PBEsol gives CuAl2-type FeSn2 (ferromagnetic) a net moment of 0.5 μB per atom. r2SCAN predicts that K3Fe2CoF9 (P4/mmm) has a net moment of 0.3 μB per atom. r2SCAN+rVV10 gives HfTi2WO8 (Imm2) a net moment of 0.2 μB per atom. PBE+U gives Cu2FeNiO4 (P2/c) a net moment of 0.8 μB per atom. PBE predicts that CoPdFe (I4mm) has a net moment of 1.6 μB per atom. PW91 predicts that Mn2CoNi (Pmmm) (P = 12 GPa) has a net moment of 0.0 μB per atom. PBEsol gives MnCoPd2 (Pmmm) a net moment of 1.6 μB per atom. r2SCAN predicts that ZrMn2 (Fd-3m) (remark: doubtful) has a net moment of 1.6 μB per atom. PBE predicts that TiCoAl2 (Fm-3m) (P = 4.5 GPa) (remark: doubtful) has a net moment of 0.0 μB per atom. PBEsol predicts that TiVO4 (Cmmm) has a net moment of 0.2 μB per atom. AM05 predicts that MnFeAl2Sn2 (P-4m2) ((001) biaxial strain, ε = -1.2%) has a net moment of 0.4 μB per atom. LDA predicts that Cu2SiO4 (I4_1/amd) ((001) biaxial strain, ε = +0.8%) has a net moment of 0.0 μB per atom.